formula & symmetry & theory & result \\
\hline
Hf4MnRu3 & P4/mmm & DFT-r2SCAN & mean local plus induced spin moment per Mn atom 0.23 μ_B \\
MnGe2O6 & C2/c & r2SCAN+U & mean local plus induced spin moment per Mn atom 3 μ_B \\
Gd2GeI2 & P-3m1 & r2SCAN+rVV10 & mean local plus induced spin moment per Gd atom 7 μ_B \\
VMo2NiP4 & P-3m1 & DFT-r2SCAN & mean local plus induced spin moment per V atom 0.94 μ_B \\
Rb2VBr2Cl4 & I4/mmm & r2SCAN+U+rVV10 & mean local plus induced spin moment per V atom 1 μ_B \\
CsRhF6 & R-3 & DFT-r2SCAN & mean local plus induced spin moment per Rh atom 2 μ_B \\
Ca2CuO2Cl2 & I4/mmm & DFT-r2SCAN & mean local plus induced spin moment per Cu atom 0.63 μ_B \\
Y2MnN3 & Immm & DFT-r2SCAN & mean local plus induced spin moment per Mn atom 3.63 μ_B \\
Ti3Ta3Sn2 & R32 & DFT-r2SCAN & mean local plus induced spin moment per Ti atom 0.66 μ_B \\
SnV(PO4)2 & P2_1/m & r2SCAN+U & mean local plus induced spin moment per V atom 3 μ_B \\
Sr2CeMnO6 & P2_1/c & r2SCAN+U & mean local plus induced spin moment per Mn atom 3 μ_B \\
K2Ce2CoO6 & C2/m & r2SCAN+U & mean local plus induced spin moment per Co atom 3 μ_B \\
BaFe2OS2 & Pmmn & DFT-r2SCAN & mean local plus induced spin moment per Fe atom 4 μ_B \\
GdTi2O5 & Pbam & DFT-r2SCAN & mean local plus induced spin moment per Gd atom 6.98 μ_B \\
NaGd(SO4)2 & P2_1/m & DFT-r2SCAN & mean local plus induced spin moment per Gd atom 7 μ_B \\
CaCoRuO6 & P312 & r2SCAN+U & mean local plus induced spin moment per Ru atom 1 μ_B \\
NaLi3MnH6 & R-3m & DFT-r2SCAN & mean local plus induced spin moment per Mn atom 1 μ_B \\
MgNi2TeO6 & P2_1/c & r2SCAN+U & mean local plus induced spin moment per Ni atom 2 μ_B \\
C20H20Cl2MnN4O2 & P-1 & r2SCAN+rVV10 & mean local plus induced spin moment per Mn atom 5 μ_B \\
Cu2InCrO4 & P-3m1 & r2SCAN+U & mean local plus induced spin moment per Cr atom 3 μ_B \\
SrGaF6 & R-3m & DFT-r2SCAN & mean local plus induced spin moment per F atom 0.17 μ_B \\
Nb2VCo3 & P63/mmc & DFT-r2SCAN & mean local plus induced spin moment per Co atom 1.14 μ_B \\
Na3MnBr6 & C2/c & r2SCAN+U+rVV10 & mean local plus induced spin moment per Mn atom 4 μ_B \\
RbKRhF6 & P3m1 & DFT-r2SCAN & mean local plus induced spin moment per Rh atom 1 μ_B \\
La3NiAlS7 & P63 & DFT-r2SCAN & mean local plus induced spin moment per Ni atom 1.91 μ_B \\
CsTl2CuCl5 & I422 & r2SCAN+U+rVV10 & mean local plus induced spin moment per Cu atom 1 μ_B \\
troilite (iron monosulfide) & P-62c & DFT-r2SCAN & mean local plus induced spin moment per Fe atom 3.52 μ_B \\
Sr3CuNb2O9 & C2/m & r2SCAN+U & mean local plus induced spin moment per Cu atom 1 μ_B \\
CsK2TiBr6 & P1 & r2SCAN+U+rVV10 & mean local plus induced spin moment per Ti atom 1 μ_B \\
Pb2MnAlO2(BO3)2 & P2_1/c & r2SCAN+U & mean local plus induced spin moment per Mn atom 4 μ_B \\
Ho5V2O12 & P-1 & r2SCAN+U & mean local plus induced spin moment per V atom 0.50 μ_B \\
ErTi2Ga4 & I4/mmm & DFT-r2SCAN & mean local plus induced spin moment per Ti atom 0.88 μ_B \\